[DFT-PBEsol] Sc8Pt4Cu2ZnCd in P2/m, monoclinic: DOS near E_F (about ±0.4 eV) = 0.661 states/eV per atom, Hill-averaged shear modulus G_H = 42.65 GPa, Hill-averaged Young's modulus = 114.5 GPa, highest zone-center phonon frequency of the computed cell = 272.1 1/cm, Sc4Pt2CuZn–Sc4Pt2CuCd mixing energy (R-3m endmembers as reference) = 1.158 meV atom⁻¹, ν (Hill average) = 0.342
[DFT (r2SCAN)] Ni2PO5 in Fddd, orthorhombic: DOS near E_F (about ±0.4 eV) = 0.195 states/eV per atom, maximum spin magnetic moment on a single atom = 1.433 μ_B
[hybrid DFT (HSE06)] VSnS4 in P21/c, neutral V vacancy, 24-atom cell: DOS near E_F (about ±0.4 eV) = 0.239 states/eV per atom, spin polarisation near the Fermi level = -4.93 %, net μ_spin per cell = 2.942 μ_B, maximum spin magnetic moment on a single atom = 1.962 μ_B
[DFT-PBEsol] Ba8Sb5Te in I-4, tetragonal, neutral N at an interstitial site, supercell size: 28 atoms: DOS near E_F (about ±0.4 eV) = 0.637 states/eV per atom
[MS-B86bl] Ca4Cd3Ag in Im-3m: DOS near E_F (about ±0.4 eV) = 0.672 states/eV per atom
[OFR2] Ti4Nb4Rh in I4/mmm, tetragonal: DOS near E_F (about ±0.4 eV) = 1.350 states/eV per atom
[DFT (r2SCAN)] Ti2W in I4/mmm, tetragonal, neutral W-site vacancy, supercell size: 27 atoms: DOS near E_F (about ±0.4 eV) = 1.490 states/eV per atom
[DFT (r2SCAN)] ScPd5S in P4/mmm, tetragonal, neutral Sc on the Pd site (12-fold site), supercell size: 28 atoms: DOS near E_F (about ±0.4 eV) = 0.435 states/eV per atom
[hybrid DFT (HSE06)] TbCoC in P42/mmc, tetragonal, Y substitutional on Tb, dopant: Y, 25%: DOS near E_F (about ±0.4 eV) = 0.284 states/eV per atom, spin polarisation near the Fermi level = -30.11 %, net μ_spin per cell = 25.71 μ_B, maximum spin magnetic moment on a single atom = 5.963 μ_B
[DFT-PBEsol] MgRh2BiO6 in R3, rhombohedral, neutral Rh on the Bi site, supercell size: 40 atoms (remark: doubtful: the average over energy may be far from the value at the Fermi level itself, and can even change the other way): DOS near E_F (about ±0.4 eV) = 0.349 states/eV per atom
[rev-vdW-DF2] TaIrSi in Pnma, orthorhombic: DOS near E_F (about ±0.4 eV) = 0.311 states/eV per atom
[DFT (r2SCAN)] LaNi6Si4 in P-6m2, hexagonal, In substitutional on Si (9-fold site), site fraction 1/12: DOS near E_F (about ±0.4 eV) = 0.541 states/eV per atom